First-principles data

Within PET-OMAD-S (machine-learned potential), the (001) surface of Mg2ZnSi2 (P2/c) (13.3 Å film) is found to have a γ_surf of 0.83 J/m².
Hf1 O8 V2 W1 (Pmmm, no. 47) was studied in LDA, where its formation energy per atom equals -2.96 eV atom⁻¹.
Within AM05, Si7Ge6Sn (Cm) is found to have a computed ε(lowest unoccupied) − ε(highest occupied) of 0.110 eV.
Ge2 S5 Sc2 (P-3m1, no. 164) was studied in SCAN (remark: doubtful: it includes the strain energy of another functional's geometry), where its formation energy per atom equals -1.25 eV atom⁻¹.